Relaxed structures from a DFT study of CpH adsorbed on Si-terminated NiSi2(111) precovered with 15.6 Si per nm²

They can include metastable forms and reference structures, such as a clean host or a free molecule. Learned potentials proposed many of the starting structures, and made any amorphous part.

A slab (C5H6Ni36Si90), relaxed in rev-vdW-DF2 with the first 54 atoms held:
137
Lattice="11.5344 0 0 -5.7672 9.9891 0 0 0 30" pbc="T T F"
Si 0 2.22 6
Si 3.845 2.22 6
Si 7.69 2.22 6
Si -1.922 5.55 6
Si 1.922 5.55 6
Si 5.767 5.55 6
Si -3.845 8.879 6
Si 0 8.879 6
Si 3.845 8.879 6
Ni 1.922 1.11 6.785
Ni 5.767 1.11 6.785
Ni 9.612 1.11 6.785
Ni 0 4.44 6.785
Ni 3.845 4.44 6.785
Ni 7.69 4.44 6.785
Ni -1.922 7.769 6.785
Ni 1.922 7.769 6.785
Ni 5.767 7.769 6.785
Si 0 0 7.57
Si 3.845 0 7.57
Si 7.69 0 7.57
Si -1.922 3.33 7.57
Si 1.922 3.33 7.57
Si 5.767 3.33 7.57
Si -3.845 6.659 7.57
Si 0 6.659 7.57
Si 3.845 6.659 7.57
Si 1.922 1.11 9.139
Si 5.767 1.11 9.139
Si 9.612 1.11 9.139
Si 0 4.44 9.139
Si 3.845 4.44 9.139
Si 7.69 4.44 9.139
Si -1.922 7.769 9.139
Si 1.922 7.769 9.139
Si 5.767 7.769 9.139
Ni 0 0 9.924
Ni 3.845 0 9.924
Ni 7.69 0 9.924
Ni -1.922 3.33 9.924
Ni 1.922 3.33 9.924
Ni 5.767 3.33 9.924
Ni -3.845 6.659 9.924
Ni 0 6.659 9.924
Ni 3.845 6.659 9.924
Si 0 2.22 10.709
Si 3.845 2.22 10.709
Si 7.69 2.22 10.709
Si -1.922 5.55 10.709
Si 1.922 5.55 10.709
Si 5.767 5.55 10.709
Si -3.845 8.879 10.709
Si 0 8.879 10.709
Si 3.845 8.879 10.709
Si -1.896 3.314 12.285
Si 1.942 3.315 12.275
Si 5.796 3.31 12.281
Si -3.812 6.649 12.273
Si 0.014 6.655 12.259
Si 3.868 6.654 12.279
Si -5.741 9.975 12.287
Si -1.897 9.958 12.259
Si 1.949 9.975 12.287
Ni 3.869 2.167 13.046
Ni 1.919 5.557 13.044
Ni 0.033 2.207 13.095
Ni 7.712 2.206 13.093
Ni -1.891 5.544 13.061
Ni 5.807 5.545 13.066
Ni -3.808 8.863 13.066
Ni 0.019 8.865 13.06
Ni 3.871 8.864 13.092
Si 3.854 4.417 13.708
Si 1.948 1.079 13.887
Si 5.795 1.079 13.873
Si 9.643 1.097 13.893
Si 0.017 4.431 13.871
Si 7.736 4.434 13.861
Si -1.889 7.754 13.883
Si 1.935 7.765 13.867
Si 5.811 7.767 13.87
Si 3.88 2.156 15.395
Si -1.869 5.532 15.417
Si 1.929 5.543 15.386
Si 5.825 5.536 15.409
Si -3.786 8.86 15.426
Si 0.036 8.856 15.413
Si 0.067 2.206 15.456
Si 7.727 2.201 15.456
Si 3.891 8.847 15.455
Ni 3.856 4.394 15.95
Ni 5.819 1.063 16.245
Ni 7.755 4.428 16.224
Ni 1.948 7.766 16.236
Ni 5.84 7.756 16.236
Ni 1.971 1.067 16.29
Ni 9.665 1.087 16.254
Ni 0.037 4.421 16.26
Ni -1.87 7.736 16.258
Si 5.718 3.357 16.797
Si 3.885 6.526 16.785
Si 2.046 3.35 16.903
Si -1.878 3.306 16.997
Si -3.798 6.631 16.994
Si 0.061 6.64 17.007
Si -5.725 9.963 17.013
Si -1.86 9.964 17.012
Si 1.978 9.972 17.002
Si 5.827 1.045 18.69
Si 1.984 1.121 18.686
Si 9.663 1.134 18.681
Si 0.047 4.493 18.656
Si 7.828 4.509 18.665
Si -1.878 7.788 18.657
Si 1.891 7.848 18.687
Si 5.899 7.835 18.677
Si 5.801 3.379 19.135
Si 3.899 6.634 19.114
Si 1.893 3.317 19.631
Si -1.837 3.373 19.634
Si -1.873 9.972 19.646
Si 0.073 0.028 19.661
Si 7.751 0.028 19.686
Si -3.755 6.701 19.678
Si 0.012 6.698 19.651
Si 3.942 4.475 20.05
C 1.616 3.208 21.603
H 1.768 5.437 21.655
H 0.571 2.976 21.849
C 3.69 4.332 21.977
H 2.485 1.159 22.131
C 2.65 2.235 22.066
C 2.166 4.54 22.157
C 3.83 2.866 22.27
H 4.777 2.383 22.516
H 4.336 5.008 22.551
H 1.931 4.616 23.235

A slab (C5H6Ni36Si90), relaxed in rev-vdW-DF2 with the first 54 atoms held:
137
Lattice="11.5344 0 0 -5.7672 9.9891 0 0 0 30" pbc="T T F"
Si 0 2.22 6
Si 3.845 2.22 6
Si 7.69 2.22 6
Si -1.922 5.55 6
Si 1.922 5.55 6
Si 5.767 5.55 6
Si -3.845 8.879 6
Si 0 8.879 6
Si 3.845 8.879 6
Ni 1.922 1.11 6.785
Ni 5.767 1.11 6.785
Ni 9.612 1.11 6.785
Ni 0 4.44 6.785
Ni 3.845 4.44 6.785
Ni 7.69 4.44 6.785
Ni -1.922 7.769 6.785
Ni 1.922 7.769 6.785
Ni 5.767 7.769 6.785
Si 0 0 7.57
Si 3.845 0 7.57
Si 7.69 0 7.57
Si -1.922 3.33 7.57
Si 1.922 3.33 7.57
Si 5.767 3.33 7.57
Si -3.845 6.659 7.57
Si 0 6.659 7.57
Si 3.845 6.659 7.57
Si 1.922 1.11 9.139
Si 5.767 1.11 9.139
Si 9.612 1.11 9.139
Si 0 4.44 9.139
Si 3.845 4.44 9.139
Si 7.69 4.44 9.139
Si -1.922 7.769 9.139
Si 1.922 7.769 9.139
Si 5.767 7.769 9.139
Ni 0 0 9.924
Ni 3.845 0 9.924
Ni 7.69 0 9.924
Ni -1.922 3.33 9.924
Ni 1.922 3.33 9.924
Ni 5.767 3.33 9.924
Ni -3.845 6.659 9.924
Ni 0 6.659 9.924
Ni 3.845 6.659 9.924
Si 0 2.22 10.709
Si 3.845 2.22 10.709
Si 7.69 2.22 10.709
Si -1.922 5.55 10.709
Si 1.922 5.55 10.709
Si 5.767 5.55 10.709
Si -3.845 8.879 10.709
Si 0 8.879 10.709
Si 3.845 8.879 10.709
Si -1.901 3.303 12.292
Si 1.942 3.307 12.283
Si 5.799 3.315 12.289
Si 0.022 6.647 12.269
Si -3.797 6.669 12.269
Si 3.885 6.657 12.262
Si -5.749 9.957 12.274
Si -1.899 9.969 12.274
Si 1.942 9.968 12.294
Ni 1.957 5.563 13.03
Ni 5.826 5.569 13.022
Ni 0.02 2.169 13.07
Ni 3.861 2.187 13.077
Ni 7.709 2.198 13.104
Ni -1.897 5.538 13.066
Ni 0.014 8.848 13.068
Ni 3.865 8.844 13.081
Ni -3.82 8.882 13.087
Si 0.041 4.415 13.743
Si 3.895 4.441 13.707
Si 7.715 4.434 13.841
Si 1.947 1.091 13.922
Si 5.783 1.069 13.877
Si 9.632 1.067 13.884
Si -1.912 7.756 13.878
Si 1.936 7.76 13.882
Si 5.803 7.771 13.887
Si 0.038 2.129 15.443
Si 3.86 2.214 15.444
Si -1.848 5.513 15.415
Si 1.998 5.528 15.377
Si 5.864 5.58 15.368
Si 0.008 8.825 15.434
Si 3.856 8.809 15.445
Si 7.729 2.198 15.475
Si -3.809 8.884 15.455
Ni 3.976 4.478 15.945
Ni 0.133 4.349 16
Ni 9.627 1.025 16.248
Ni 5.798 1.051 16.225
Ni 7.746 4.443 16.199
Ni -1.893 7.736 16.247
Ni 1.973 1.121 16.349
Ni 1.919 7.739 16.264
Ni 5.829 7.774 16.268
Si -1.773 3.337 16.805
Si 5.774 3.324 16.839
Si 2.073 3.424 16.927
Si 0.034 6.476 16.861
Si 3.875 6.583 16.91
Si -3.814 6.621 16.999
Si -1.893 9.948 17.014
Si 1.924 9.943 17.001
Si -5.749 9.973 17.041
Si 7.409 4.39 18.64
Si 5.579 0.919 18.676
Si 9.405 0.861 18.717
Si 1.674 0.962 18.748
Si 5.591 7.593 18.664
Si -2.189 7.667 18.695
Si 1.738 7.714 18.697
Si 3.256 4.112 18.951
Si 9.403 3.205 19.106
Si -0.226 6.455 19.198
Si 5.427 3.207 19.282
Si 3.608 6.43 19.39
Si 7.461 6.526 19.708
Si 5.535 9.743 19.692
Si -2.156 9.843 19.656
Si 1.7 9.849 19.738
Si 1.588 2.943 20.088
Si -0.358 4.31 20.178
H -0.573 2.016 21.889
C 1.533 2.744 22.037
C -0.339 4.232 22.126
H 2.118 1.891 22.404
C 0.037 2.76 22.427
C 1.976 4.109 22.477
C 0.919 4.952 22.522
H 3.019 4.391 22.619
H -1.271 4.586 22.586
H 0.969 6.024 22.715
H -0.064 2.571 23.512

A slab (Ni36Si90), relaxed in rev-vdW-DF2 with the first 54 atoms held:
126
Lattice="11.5344 0 0 -5.7672 9.9891 0 0 0 30" pbc="T T F"
Si 0 2.22 6
Si 3.845 2.22 6
Si 7.69 2.22 6
Si -1.922 5.55 6
Si 1.922 5.55 6
Si 5.767 5.55 6
Si -3.845 8.879 6
Si 0 8.879 6
Si 3.845 8.879 6
Ni 1.922 1.11 6.785
Ni 5.767 1.11 6.785
Ni 9.612 1.11 6.785
Ni 0 4.44 6.785
Ni 3.845 4.44 6.785
Ni 7.69 4.44 6.785
Ni -1.922 7.769 6.785
Ni 1.922 7.769 6.785
Ni 5.767 7.769 6.785
Si 0 0 7.57
Si 3.845 0 7.57
Si 7.69 0 7.57
Si -1.922 3.33 7.57
Si 1.922 3.33 7.57
Si 5.767 3.33 7.57
Si -3.845 6.659 7.57
Si 0 6.659 7.57
Si 3.845 6.659 7.57
Si 1.922 1.11 9.139
Si 5.767 1.11 9.139
Si 9.612 1.11 9.139
Si 0 4.44 9.139
Si 3.845 4.44 9.139
Si 7.69 4.44 9.139
Si -1.922 7.769 9.139
Si 1.922 7.769 9.139
Si 5.767 7.769 9.139
Ni 0 0 9.924
Ni 3.845 0 9.924
Ni 7.69 0 9.924
Ni -1.922 3.33 9.924
Ni 1.922 3.33 9.924
Ni 5.767 3.33 9.924
Ni -3.845 6.659 9.924
Ni 0 6.659 9.924
Ni 3.845 6.659 9.924
Si 0 2.22 10.709
Si 3.845 2.22 10.709
Si 7.69 2.22 10.709
Si -1.922 5.55 10.709
Si 1.922 5.55 10.709
Si 5.767 5.55 10.709
Si -3.845 8.879 10.709
Si 0 8.879 10.709
Si 3.845 8.879 10.709
Si -1.896 3.314 12.289
Si 1.937 3.309 12.275
Si 5.802 3.31 12.277
Si -3.801 6.654 12.264
Si 0.011 6.653 12.263
Si 3.87 6.658 12.275
Si -5.74 9.974 12.289
Si -1.896 9.954 12.264
Si 1.949 9.974 12.289
Ni 3.868 2.166 13.046
Ni 1.918 5.553 13.041
Ni 5.826 5.557 13.047
Ni 0.03 2.203 13.094
Ni 7.712 2.207 13.095
Ni -1.896 5.545 13.066
Ni -3.807 8.857 13.066
Ni 0.017 8.859 13.066
Ni 3.875 8.862 13.094
Si 3.869 4.426 13.642
Si 1.947 1.071 13.876
Si 5.797 1.073 13.868
Si 9.639 1.094 13.894
Si 0.011 4.431 13.865
Si 7.737 4.433 13.869
Si -1.892 7.752 13.9
Si 1.936 7.765 13.865
Si 5.813 7.768 13.876
Si 3.888 2.146 15.388
Si -1.875 5.535 15.429
Si 1.932 5.544 15.381
Si 5.853 5.549 15.389
Si -3.785 8.845 15.431
Si 0.036 8.846 15.429
Si 0.056 2.196 15.459
Si 7.727 2.198 15.46
Si 3.894 8.844 15.459
Ni 3.896 4.41 15.858
Ni 5.813 1.063 16.243
Ni 0.035 4.419 16.237
Ni 7.754 4.424 16.244
Ni 1.959 7.75 16.237
Ni 1.971 1.059 16.253
Ni 9.66 1.083 16.253
Ni -1.869 7.739 16.285
Ni 5.836 7.753 16.253
Si 2.079 3.362 16.773
Si 5.712 3.361 16.771
Si 3.895 6.507 16.772
Si -1.874 3.304 17.006
Si -3.805 6.625 17.032
Si 0.065 6.623 17.026
Si -5.721 9.963 17.018
Si -1.872 9.972 17.033
Si 1.969 9.961 17.006
Si 1.96 1.056 18.704
Si 5.793 1.063 18.692
Si 9.644 1.091 18.68
Si 0.006 4.439 18.689
Si 7.742 4.439 18.693
Si -1.886 7.748 18.69
Si 1.926 7.763 18.689
Si 5.832 7.761 18.703
Si 2.141 3.414 19.115
Si 5.61 3.42 19.113
Si 3.881 6.426 19.114
Si -1.889 3.317 19.635
Si 0.018 6.648 19.649
Si 1.949 9.964 19.634
Si -3.783 6.649 19.66
Si -1.883 9.94 19.661
Si -5.727 9.964 19.66
Si 3.875 4.421 20.452
